Within HSE06, the Ga_Ge-P_Ge complex in Ge (trigonal C_3v center with net charge 0, cell parameters taken from experiment) is found to have an average distance between the defect P and its 3 neighbouring Ge atoms in a supercell of 64 lattice sites sampled at a single k-point of 2.402 Å.